| Compound | Symmetry | expt. | Functional | Remark | Formation energy [eV per atom] |
|---|---|---|---|---|---|
| Ag<sub>2</sub>Ga<sub>2</sub>Pr | I4/mmm, no. 139 | - | PET-OMat-S (machine-learned potential) | - | -0.4 |
| MoO<sub>2</sub> | Fm-3m, no. 225 | MoO2 (P21/c): formation enthalpy = -588.9 kJ/mol (298 K) | BLYP | doubtful: it includes the strain energy of another functional's geometry | -1.8 |
| AgCu<sub>5</sub>Nb<sub>2</sub>Ti<sub>2</sub> | P4mm, no. 99 | - | r2SCAN | - | 0.0 |
| CuPdPtV | F-43m, no. 216 | - | MACE-MPA-0 (machine-learned potential) | - | -0.2 |
| Pb<sub>2</sub>SeTe<sub>3</sub>Zn<sub>2</sub> | P-4m2, no. 115 | - | PBEsol | - | -0.2 |
| Ag<sub>6</sub>GeRb<sub>2</sub>Sn | R3m, no. 160 | - | LDA | doubtful: it includes the strain energy of another functional's geometry | 0.1 |
| Ca<sub>2</sub>PtZn<sub>2</sub> | Immm, no. 71 | - | PBEsol | - | -0.5 |
| CaGaGePd | R3m, no. 160 | - | vdW-DF2 | - | -0.5 |
| Sr2HfNbSe6 | P4/mmm | - | MACE-MPA-0 (machine-learned potential) | - | -1.2 |
| Cr<sub>2</sub>HfN | Cm, no. 8 | - | LDA | doubtful: it includes the strain energy of another functional's geometry | -0.5 |
| Ba<sub>2</sub>InOSr | P4/mmm, no. 123 | - | MACE-MPA-0 (machine-learned potential) | - | -1.3 |
| Ir<sub>7</sub>Sn | Fm-3m, no. 225 | - | LAK | doubtful: it includes the strain energy of another functional's geometry | 0.0 |